{"compound": "La3Y2LuSb3Bi3", "space_group": "Cm, No. 8", "method": "TM", "density of states N(E) averaged over approximately EF ± 0.4 eV [states/eV per atom]": 0.183}
{"compound": "CrB2", "space_group": "P63/mmc", "method": "DFT (PBEsol)", "density of states N(E) averaged over approximately EF ± 0.4 eV [states/eV per atom]": 0.387}